tetragonal LaCoGe3 (I4mm) was studied in GGA-PBEsol, where its density of states N(E) averaged over approximately E_F ± 0.2 eV equals 0.377 states/eV per atom.

trigonal Co2In2Ge (P-3m1) was studied in optB88-vdW, where its density of states N(E) averaged over approximately E_F ± 0.2 eV equals 0.763 states/eV per atom.

Within rev-vdW-DF2, beta-AuSe (+1% uniaxial strain parallel to [001]) is found to have a density of states N(E) averaged over approximately E_F ± 0.2 eV of 0.089 states/eV per atom.

rhombohedral Ag5Sn (R32) was studied in r2SCAN-L, where its density of states N(E) averaged over approximately E_F ± 0.2 eV equals 0.288 states/eV per atom.

Within DFT-LDA, orthorhombic VPd2 (Immm) (-1.6% uniaxial strain parallel to [001]) is found to have a density of states N(E) averaged over approximately E_F ± 0.2 eV of 0.846 states/eV per atom and an average electron speed at the Fermi level of 3.973 10⁵ m/s.

Within GGA-PBEsol, hexagonal NbNi6Si (P-6m2) is found to have a density of states N(E) averaged over approximately E_F ± 0.2 eV of 0.416 states/eV per atom, a Voigt–Reuss–Hill shear modulus of 83.58 GPa, a VRH Young's modulus of 224.1 GPa, an elastic stiffness coefficient c11 of 373.8 GPa, an elastic stiffness coefficient c12 of 175.7 GPa and an elastic stiffness coefficient c13 of 151.7 GPa.

Ni2Si3 (P63/mmc) was studied in GGA-PBEsol, where its density of states N(E) averaged over approximately E_F ± 0.2 eV equals 0.275 states/eV per atom, its Voigt–Reuss–Hill shear modulus equals 66.38 GPa, its VRH Young's modulus equals 176.6 GPa, its elastic stiffness coefficient c11 equals 246.9 GPa, its elastic stiffness coefficient c12 equals 179.8 GPa and its elastic stiffness coefficient c13 equals 87.48 GPa.

Within r²SCAN, orthorhombic La2RhC (Immm) is found to have a density of states N(E) averaged over approximately E_F ± 0.2 eV of 0.760 states/eV per atom, an average electron speed at the Fermi level of 3.434 10⁵ m/s, a Drude plasma energy ħω_p averaged over directions of 3.448 eV and a direction-averaged ρλ of 17.35 10⁻¹⁶ Ω m².

Within HSE, cubic LiHfCu4 (F-43m) is found to have a density of states N(E) averaged over approximately E_F ± 0.2 eV of 0.435 states/eV per atom, a Voigt–Reuss–Hill shear modulus of 50.64 GPa, a VRH Young's modulus of 131.6 GPa, an elastic stiffness coefficient c11 of 159.2 GPa, an elastic stiffness coefficient c12 of 83.89 GPa and an elastic stiffness coefficient c44 of 61.75 GPa.

rock salt ZrN (Fm-3m) (-3% uniaxial strain parallel to [111]) was studied in DFT-LDA, where its density of states N(E) averaged over approximately E_F ± 0.2 eV equals 0.301 states/eV per atom, its average electron speed at the Fermi level equals 10.64 10⁵ m/s, its ΔE vs. the undeformed cell equals 11.37 meV per atom and its stress along the uniaxial loading direction (positive for tension) equals -10.32 GPa.

Within GGA-PBEsol, tetragonal Cu3Si (I4/mmm) is found to have a density of states N(E) averaged over approximately E_F ± 0.2 eV of 0.229 states/eV per atom, an average electron speed at the Fermi level of 8.888 10⁵ m/s, a Drude plasma energy ħω_p averaged over directions of 7.114 eV, an in-plane Drude plasma frequency of 7.459 eV, an unscreened plasma frequency along c of 6.366 eV and a direction-averaged ρλ of 9.348 10⁻¹⁶ Ω m².

Within HSE06+D3(BJ), trigonal PtTiTe3S (P3m1) is found to have a density of states N(E) averaged over approximately E_F ± 0.2 eV of 0.310 states/eV per atom, a spin polarization near the Fermi level of 73.77 % and a largest local spin magnetic moment μ_spin of 0.274 μB.